intermetallic Fe2PdNi [I4/mmm, No. 139], (100) slab, 9.0 Å film by PBEsol -> mean distance to the nearest neighbour 2.513 Å, distance between the film's outermost nuclei 7.363 Å, shortest distance between two atoms 2.480 Å